DFT results

- orthorhombic SbP3O9 (space group No. 20): r2SCAN effective hole mass parallel to b 2.0 m₀, hole effective mass along c 2.3 m₀, hole effective mass along [100] 3.0 m₀